Computed values

LaPd4Se2 (space group P4_2/mnm, #136), Te_Se, 1 out of 8
functional: PBEsol
substitutional energy: 0.1 eV

Cu2HfSe2Te (space group P-1, #2), P_Se (next to 3 Cu and 1 Hf), 1 out of 8
functional: HSE06
remark: doubtful: it includes the strain energy of another functional's geometry
substitutional energy: 2.0 eV

PtAu3 (space group Pmm2, #25), Pd_Au (site 1 of 3), 1 out of 24
functional: PET-OMat-S (machine-learned potential)
substitutional energy: -0.2 eV

PdAl (space group P213), Si substituting for Al, 1 in 16
functional: HSE06
remark: doubtful
substitutional energy: 0.5 eV

AgAlO2 (space group Pna2_1, #33), Nb_Al, 1 out of 8
functional: HSE06
remark: doubtful: it includes the strain energy of another functional's geometry
substitutional energy: 2.2 eV

MnFePt3Ni3 (space group P-4m2), Cr substituting for Mn, 1 in 4
functional: SevenNet-l3i5 (machine-learned potential)
substitutional energy: 0.5 eV

Sr2ZnGa3Al4 (space group P-4m2, #115), Hg_Ga (4-fold site), 1 out of 12
functional: HSE06
substitutional energy: 0.2 eV

Mn2CoAl (space group F-43m, #216), Ge_Co, 1 out of 8
functional: PBEsol
remark: doubtful
substitutional energy: 1.5 eV